Relaxed structures from a DFT study of the Ga vacancy at the Ga core of the Lomer edge dislocation in GaAs (F-43m)

They can include metastable forms and reference structures, such as a clean host or a free molecule. Learned potentials proposed many of the starting structures, and made any amorphous part.

The defect in the dipole's cell (As280Ga279, charge -1), relaxed in r2SCAN with forces of up to 0.11 eV/Å left:
559
Lattice="19.9079 -20.1493 -2.0116 19.9108 20.1493 1.9971 0 0 16.0337" pbc="T T T"
Ga 19.929 -18.016 -0.011
As 22.022 -16.593 -0.016
As 18.059 -16.512 -0.009
Ga 20.44 -12.257 -0.011
Ga 24.447 -12.338 -0.019
Ga 16.541 -12.131 -0.004
Ga 12.63 -11.966 0
As 26.526 -10.932 -0.018
As 18.532 -10.751 -0.007
As 22.468 -10.844 -0.015
As 10.617 -10.657 0.004
As 14.634 -10.662 0
Ga 8.624 -6.646 0.01
Ga 12.593 -6.637 0.006
Ga 16.489 -6.54 -0.001
Ga 20.369 -6.478 -0.009
Ga 24.381 -6.486 -0.013
Ga 28.468 -6.403 -0.015
Ga 32.578 -6.397 -0.015
As 10.6 -5.324 0.019
As 6.724 -5.19 0.01
As 14.496 -5.188 0.006
As 18.359 -5.03 -0.005
As 22.324 -5.034 -0.01
As 26.359 -4.99 -0.013
As 34.684 -4.984 -0.014
As 30.521 -4.87 -0.014
Ga 11.813 -1.135 0.036
Ga 1.498 -0.755 -0.009
Ga 5.519 -0.811 -0.024
Ga 15.675 -0.787 -0.004
Ga 19.7 -0.737 -0.008
Ga 23.734 -0.701 -0.01
Ga 37.299 -0.703 -0.016
Ga 27.82 -0.625 -0.011
Ga 33.22 -0.626 -0.013
Ga 9.354 -1.078 0.105
As 7.569 0.635 0.11
As 6.303 3.137 1.937
As 19.525 -19.412 1.996
Ga 22.263 -15.168 1.98
Ga 18.288 -15.096 1.995
As 24.397 -13.839 1.95
As 20.333 -13.685 1.99
As 16.475 -13.511 2
Ga 18.527 -9.353 1.996
Ga 22.462 -9.389 1.986
Ga 26.506 -9.433 1.98
Ga 10.614 -9.31 2.007
Ga 14.621 -9.311 2.003
As 8.605 -7.995 2.01
As 12.618 -7.988 2.006
As 24.472 -7.952 1.988
As 16.575 -7.916 2
As 20.478 -7.908 1.992
As 28.514 -7.903 1.987
Ga 10.614 -3.982 2.018
Ga 6.816 -3.81 2.009
Ga 14.371 -3.813 2.007
Ga 18.156 -3.61 1.997
Ga 22.132 -3.599 1.994
Ga 26.222 -3.531 1.991
Ga 34.818 -3.528 1.991
Ga 30.52 -3.375 1.991
As 8.774 -2.468 2.026
As 12.422 -2.455 2.017
As 5.081 -2.179 2.015
As 16.115 -2.187 2.001
As 20.056 -2.145 1.997
As 24.064 -2.122 1.995
As 36.972 -2.123 1.99
As 28.222 -2.03 1.993
As 32.816 -2.03 1.991
Ga 4.03 2.054 1.99
Ga 13.109 2.054 2.002
Ga 17.237 2.116 1.999
Ga 21.221 2.15 1.997
Ga 25.143 2.208 1.997
Ga 35.911 2.205 1.99
Ga 28.796 2.685 1.996
Ga 32.259 2.683 1.994
As 10.8 3.041 1.995
As 15.108 3.492 2
As 19.151 3.594 1.998
As 23.092 3.643 1.998
As 26.778 3.94 1.997
As 34.278 3.94 1.994
As 30.528 4.282 1.996
Ga 8.615 7.639 1.99
Ga 12.667 7.705 1.997
Ga 16.73 7.869 1.998
Ga 20.717 7.909 1.999
Ga 24.605 8.02 1.999
Ga 28.515 8.183 1.999
As 10.623 9.204 1.994
As 14.649 9.268 1.997
As 18.703 9.344 1.999
As 22.621 9.41 1.999
As 26.51 9.486 2.001
Ga 24.643 13.613 1.999
Ga 16.762 13.678 1.997
Ga 20.769 13.68 1.999
As 18.812 15.121 1.997
As 22.773 15.122 2.001
As 7.6 0.64 3.806
Ga 10.751 4.564 3.932
Ga 6.462 4.726 3.906
Ga 19.932 -18.008 3.996
As 22.023 -16.578 3.992
As 18.059 -16.509 4.001
Ga 20.441 -12.257 3.992
Ga 24.457 -12.348 3.959
Ga 16.542 -12.13 4.004
Ga 12.63 -11.965 4.008
As 22.474 -10.851 3.978
As 26.527 -10.931 3.978
As 18.534 -10.751 3.999
As 10.617 -10.655 4.011
As 14.634 -10.661 4.007
Ga 8.625 -6.646 4.011
Ga 12.594 -6.641 4.01
Ga 16.49 -6.541 4.003
Ga 20.37 -6.479 3.996
Ga 24.381 -6.487 3.992
Ga 28.467 -6.404 3.991
Ga 32.578 -6.397 3.994
As 10.605 -5.33 4.012
As 6.724 -5.19 4.009
As 14.498 -5.191 4.005
As 18.36 -5.03 3.999
As 22.325 -5.035 3.997
As 26.359 -4.99 3.994
As 34.684 -4.984 3.995
As 30.52 -4.871 3.994
Ga 9.333 -1.096 3.987
Ga 11.795 -1.137 3.999
Ga 15.671 -0.787 4.005
Ga 1.515 -0.749 4.008
Ga 19.7 -0.737 4.003
Ga 23.735 -0.701 4
Ga 37.304 -0.702 3.994
Ga 27.82 -0.625 3.998
Ga 33.221 -0.625 3.996
As 13.511 0.577 3.976
As 3.628 0.656 3.999
As 17.577 0.701 4.002
As 21.601 0.745 4.002
As 25.629 0.817 4.002
As 35.413 0.818 3.995
As 29.28 1.345 4
As 31.767 1.346 3.999
Ga 14.879 4.921 4.003
Ga 18.913 5.015 4.003
Ga 22.867 5.06 4.003
Ga 26.688 5.313 4.002
Ga 34.372 5.313 3.999
Ga 30.53 5.583 4.001
As 8.627 6.109 3.969
As 12.709 6.227 4.012
As 16.833 6.426 4.008
As 20.836 6.488 4.005
As 24.677 6.642 4.004
As 28.523 6.847 4.003
As 32.537 6.847 4.002
Ga 10.621 10.711 3.995
Ga 14.652 10.75 4.002
Ga 18.694 10.787 4.003
Ga 22.619 10.807 4.003
Ga 26.516 10.835 4.005
As 16.681 12.221 4.003
As 24.569 12.239 4.004
As 12.628 12.256 4
As 20.672 12.257 4.003
Ga 22.975 16.543 4.003
Ga 18.997 16.552 4.001
As 21.064 17.996 4
Ga 5.578 -0.796 4.051
Ga 8.086 1.762 5.926
As 19.537 -19.407 6.003
Ga 22.248 -15.154 5.993
Ga 18.281 -15.09 6.004
As 24.345 -13.763 5.986
As 20.321 -13.675 6
As 16.468 -13.506 6.011
Ga 18.527 -9.353 6.002
Ga 22.464 -9.392 5.986
Ga 26.506 -9.434 5.986
Ga 10.615 -9.309 6.014
Ga 14.622 -9.312 6.011
As 8.607 -7.992 6.015
As 12.619 -7.989 6.014
As 24.472 -7.953 5.994
As 16.576 -7.917 6.006
As 20.48 -7.911 5.996
As 28.512 -7.903 5.994
Ga 10.602 -3.971 5.998
Ga 6.844 -3.822 6.014
Ga 14.37 -3.819 6.005
Ga 18.16 -3.616 6.005
Ga 22.134 -3.603 6.003
Ga 26.222 -3.533 6
Ga 34.818 -3.528 6
Ga 30.519 -3.376 5.999
As 12.425 -2.456 5.992
As 8.776 -2.443 5.997
As 5.082 -2.22 6.021
As 16.117 -2.195 6.003
As 20.057 -2.148 6.006
As 24.064 -2.124 6.004
As 36.974 -2.122 5.998
As 28.222 -2.031 6.002
As 32.816 -2.029 6
Ga 13.04 1.928 5.993
Ga 4.027 2.074 5.986
Ga 17.191 2.107 6.005
Ga 21.202 2.149 6.005
Ga 25.134 2.208 6.006
Ga 35.912 2.207 5.998
Ga 28.791 2.684 6.004
Ga 32.257 2.685 6.004
As 10.631 3.066 5.973
As 6.218 3.42 5.991
As 15.011 3.467 6.004
As 19.114 3.589 6.007
As 23.077 3.642 6.007
As 26.772 3.939 6.006
As 34.276 3.94 6.004
As 30.524 4.282 6.005
Ga 8.612 7.642 5.964
Ga 12.665 7.712 6.005
Ga 16.729 7.873 6.01
Ga 20.717 7.911 6.008
Ga 24.605 8.021 6.008
Ga 28.515 8.184 6.007
As 10.62 9.205 5.996
As 14.649 9.271 6.012
As 18.702 9.346 6.01
As 22.621 9.411 6.008
As 26.51 9.487 6.009
Ga 24.644 13.613 6.009
Ga 16.762 13.678 6.008
Ga 20.771 13.681 6.006
As 18.813 15.122 6.006
As 22.774 15.122 6.005
Ga 19.936 -18.006 8.006
As 22.03 -16.571 8.001
As 18.062 -16.509 8.008
Ga 20.431 -12.251 8.004
Ga 24.431 -12.303 7.993
Ga 16.534 -12.125 8.015
Ga 12.626 -11.962 8.018
As 26.517 -10.915 7.998
As 22.453 -10.827 7.999
As 10.614 -10.65 8.021
As 14.628 -10.654 8.02
As 18.525 -10.745 8.01
Ga 8.636 -6.646 8.02
Ga 12.589 -6.637 8.015
Ga 16.491 -6.543 8.01
Ga 20.374 -6.485 8.005
Ga 24.382 -6.492 8.002
Ga 28.466 -6.406 8.001
Ga 32.575 -6.398 8.002
As 10.606 -5.316 8.009
As 6.731 -5.197 8.017
As 14.498 -5.192 8.009
As 18.363 -5.036 8.007
As 22.326 -5.039 8.006
As 26.358 -4.992 8.004
As 34.682 -4.985 8.003
As 30.519 -4.871 8.003
Ga 9.396 -1.215 8.027
Ga 11.833 -1.208 8.018
Ga 5.533 -0.831 8.017
Ga 15.681 -0.807 8.011
Ga 1.525 -0.746 8.012
Ga 19.697 -0.74 8.01
Ga 23.732 -0.702 8.008
Ga 37.31 -0.702 8.002
Ga 27.819 -0.625 8.006
Ga 33.223 -0.625 8.004
As 7.72 0.516 8.024
As 13.495 0.546 8.003
As 3.655 0.687 8.007
As 17.567 0.701 8.01
As 21.595 0.746 8.01
As 25.626 0.817 8.01
As 35.418 0.818 8.003
As 29.279 1.344 8.008
As 31.767 1.346 8.007
Ga 10.635 4.584 7.971
Ga 6.404 4.882 7.982
Ga 14.843 4.907 8.005
Ga 18.895 5.014 8.01
Ga 22.859 5.061 8.011
Ga 26.683 5.315 8.011
Ga 34.367 5.315 8.008
Ga 30.526 5.585 8.01
As 8.591 6.172 7.993
As 12.66 6.199 8.004
As 16.807 6.414 8.011
As 20.824 6.486 8.012
As 24.672 6.643 8.012
As 28.519 6.849 8.012
As 32.532 6.85 8.011
Ga 10.616 10.711 8
Ga 14.65 10.751 8.014
Ga 18.693 10.788 8.013
Ga 22.618 10.806 8.012
Ga 26.519 10.836 8.014
As 16.68 12.222 8.014
As 24.569 12.236 8.011
As 12.625 12.254 8.009
As 20.671 12.257 8.011
Ga 22.962 16.523 8.017
Ga 18.998 16.552 8.011
As 21.069 17.996 8.01
As 19.534 -19.407 10.01
Ga 22.246 -15.151 10.007
Ga 18.28 -15.091 10.013
As 24.34 -13.756 9.998
As 20.32 -13.674 10.009
As 16.468 -13.507 10.017
Ga 22.46 -9.388 10.012
Ga 26.505 -9.433 10.011
Ga 10.615 -9.304 10.027
Ga 14.612 -9.3 10.025
Ga 18.522 -9.35 10.015
As 8.61 -7.983 10.031
As 12.61 -7.969 10.032
As 24.471 -7.953 10.01
As 16.571 -7.911 10.019
As 20.477 -7.909 10.014
As 28.511 -7.903 10.008
Ga 10.618 -4.01 10.036
Ga 6.841 -3.843 10.03
Ga 14.386 -3.839 10.022
Ga 18.164 -3.621 10.013
Ga 22.135 -3.604 10.011
Ga 26.222 -3.534 10.009
Ga 34.819 -3.529 10.007
Ga 30.519 -3.377 10.008
As 8.791 -2.498 10.03
As 12.437 -2.49 10.027
As 5.097 -2.218 10.02
As 16.12 -2.202 10.016
As 20.057 -2.148 10.014
As 24.063 -2.124 10.011
As 36.977 -2.122 10.006
As 28.221 -2.031 10.01
As 32.817 -2.029 10.008
Ga 8.176 1.911 10.007
Ga 13.055 1.911 10.013
Ga 4.039 2.088 10.008
Ga 17.186 2.104 10.014
Ga 21.197 2.149 10.014
Ga 25.131 2.208 10.014
Ga 35.914 2.208 10.007
Ga 28.79 2.684 10.012
Ga 32.257 2.685 10.011
As 10.623 3.095 10.01
As 6.226 3.457 9.996
As 15.002 3.47 10.015
As 19.107 3.589 10.015
As 23.073 3.642 10.015
As 26.77 3.939 10.014
As 34.277 3.94 10.011
As 30.523 4.282 10.013
Ga 8.606 7.675 10.005
Ga 12.641 7.693 10.012
Ga 16.717 7.865 10.014
Ga 20.712 7.91 10.016
Ga 24.603 8.022 10.017
Ga 28.514 8.187 10.017
As 10.617 9.214 10.01
As 14.633 9.257 10.014
As 18.693 9.34 10.014
As 22.618 9.411 10.017
As 26.509 9.49 10.019
Ga 24.648 13.607 10.015
Ga 16.763 13.68 10.015
Ga 20.767 13.675 10.017
As 18.815 15.122 10.014
As 22.773 15.111 10.018
Ga 19.929 -18.008 12.016
As 22.021 -16.574 12.01
As 18.058 -16.509 12.016
Ga 20.437 -12.254 12.016
Ga 24.449 -12.334 12.025
Ga 16.538 -12.128 12.021
Ga 12.628 -11.964 12.025
As 26.525 -10.927 12.017
As 22.467 -10.843 12.019
As 10.616 -10.653 12.028
As 14.631 -10.657 12.024
As 18.53 -10.748 12.019
Ga 8.634 -6.643 12.042
Ga 12.583 -6.628 12.046
Ga 16.488 -6.542 12.027
Ga 20.369 -6.48 12.017
Ga 24.381 -6.488 12.014
Ga 28.467 -6.404 12.013
Ga 32.577 -6.398 12.011
As 6.731 -5.189 12.045
As 14.495 -5.189 12.037
As 18.359 -5.032 12.02
As 22.324 -5.036 12.016
As 26.358 -4.991 12.013
As 34.683 -4.985 12.011
As 30.52 -4.871 12.012
Ga 9.399 -1.205 12.033
Ga 11.837 -1.207 12.031
Ga 5.528 -0.826 12.019
Ga 15.683 -0.808 12.021
Ga 1.521 -0.747 12.02
Ga 19.697 -0.74 12.018
Ga 23.731 -0.702 12.016
Ga 37.308 -0.702 12.01
Ga 27.818 -0.625 12.014
Ga 33.222 -0.625 12.012
As 7.718 0.522 11.998
As 13.497 0.547 12.026
As 3.65 0.689 12.014
As 17.567 0.702 12.019
As 21.594 0.746 12.017
As 25.625 0.817 12.017
As 35.417 0.818 12.01
As 29.279 1.344 12.016
As 31.766 1.346 12.015
Ga 10.629 4.59 12.041
Ga 6.398 4.893 12.003
Ga 14.841 4.907 12.023
Ga 18.894 5.014 12.019
Ga 22.858 5.061 12.019
Ga 26.683 5.314 12.018
Ga 34.367 5.315 12.015
Ga 30.525 5.584 12.017
As 8.588 6.178 12.017
As 12.659 6.2 12.021
As 16.805 6.414 12.019
As 20.823 6.485 12.019
As 24.671 6.641 12.019
As 28.518 6.848 12.019
As 32.532 6.849 12.018
Ga 10.615 10.712 12.021
Ga 14.649 10.75 12.014
Ga 18.691 10.784 12.017
Ga 22.621 10.807 12.021
Ga 26.522 10.84 12.024
As 16.679 12.22 12.015
As 24.573 12.241 12.024
As 12.625 12.254 12.018
As 20.669 12.252 12.018
Ga 22.965 16.523 12.019
Ga 19.001 16.552 12.017
As 21.076 18 12.014
As 10.597 -5.301 12.068
As 19.517 -19.412 14.018
Ga 22.256 -15.164 14.021
Ga 18.284 -15.095 14.022
As 24.377 -13.814 14.027
As 20.328 -13.682 14.019
As 16.472 -13.509 14.025
Ga 18.527 -9.353 14.024
Ga 22.461 -9.388 14.019
Ga 26.505 -9.433 14.019
Ga 10.614 -9.311 14.035
Ga 14.621 -9.312 14.031
As 8.606 -7.994 14.04
As 12.617 -7.989 14.038
As 24.472 -7.951 14.017
As 16.575 -7.916 14.029
As 20.478 -7.908 14.022
As 28.513 -7.903 14.016
Ga 14.366 -3.816 14.041
Ga 18.157 -3.615 14.023
Ga 22.133 -3.601 14.019
Ga 26.221 -3.532 14.017
Ga 34.817 -3.529 14.015
Ga 30.52 -3.375 14.016
As 5.077 -2.217 14.017
As 16.114 -2.193 14.031
As 20.055 -2.147 14.023
As 24.063 -2.123 14.02
As 36.971 -2.123 14.013
As 28.222 -2.03 14.018
As 32.816 -2.03 14.016
Ga 13.042 1.922 14.037
Ga 4.024 2.078 14.028
Ga 17.189 2.106 14.025
Ga 21.201 2.148 14.022
Ga 25.133 2.208 14.022
Ga 35.911 2.207 14.015
Ga 28.79 2.684 14.021
Ga 32.256 2.684 14.02
As 10.623 3.078 14.048
As 6.207 3.447 13.993
As 15.008 3.468 14.027
As 19.112 3.589 14.023
As 23.076 3.642 14.023
As 26.771 3.939 14.022
As 34.275 3.94 14.018
As 30.523 4.282 14.021
Ga 8.611 7.648 14.05
Ga 12.663 7.713 14.021
Ga 16.728 7.871 14.02
Ga 20.716 7.911 14.022
Ga 24.606 8.021 14.023
Ga 28.516 8.185 14.024
As 10.619 9.207 14.025
As 14.648 9.27 14.016
As 18.701 9.344 14.021
As 22.622 9.41 14.023
As 26.511 9.488 14.025
Ga 24.648 13.611 14.034
Ga 16.76 13.676 14.02
Ga 20.764 13.672 14.021
As 18.812 15.119 14.019
As 22.77 15.11 14.02
Ga 10.594 -3.948 14.083
Ga 6.847 -3.81 14.051
As 8.764 -2.398 14.082
As 12.423 -2.445 14.067
Ga 8.097 1.827 14.066
As 3.601 0.664 16.019
As 17.578 0.702 16.028
As 21.601 0.745 16.025
As 25.629 0.817 16.025
As 35.41 0.818 16.019
As 29.28 1.345 16.025
As 31.766 1.346 16.023
Ga 14.876 4.92 16.028
Ga 18.912 5.015 16.027
Ga 22.867 5.06 16.027
Ga 26.688 5.314 16.027
Ga 34.37 5.313 16.023
Ga 30.529 5.584 16.026
As 8.617 6.117 16.04
As 12.706 6.227 16.014
As 16.831 6.424 16.022
As 20.836 6.488 16.026
As 24.677 6.642 16.027
As 28.522 6.848 16.027
As 32.535 6.848 16.026
Ga 10.621 10.711 16.029
Ga 14.651 10.75 16.025
Ga 18.693 10.786 16.027
Ga 22.617 10.804 16.028
Ga 26.518 10.834 16.031
As 16.68 12.22 16.026
As 24.568 12.234 16.032
As 12.628 12.256 16.026
As 20.671 12.256 16.028
Ga 18.993 16.548 16.023
Ga 22.954 16.521 16.021
As 21.061 17.993 16.018
As 13.517 0.583 16.062
Ga 10.742 4.571 16.096
Ga 6.43 4.763 16.075
